Simulation summary

Compound  Symmetry  Case  Functional  Remark  Result
HfZrC  Pmn2_1, orthorhombic  (100) facet, 10.0 Å thick layer  DFT (r2SCAN)  -  DOS near E_F (about ±0.2 eV) 0.626 states/eV per atom
Ga2AsSb  R3m, rhombohedral  As_Sb^× defect (site 1 of 2), 32-atom supercell  DFT (PBEsol)  -  DOS near E_F (about ±0.4 eV) 0.044 states/eV per atom
Zr3SeS5  -  two-dimensional structure  DFT (PBEsol)  -  calculated energy gap 0.88 eV
Li2CoTiO4  C2/m  (010) surface, 5.9 Å film  DFT (r2SCAN)  doubtful: it includes the strain energy of another functional's geometry  surface energy σ 1.41 J/m^2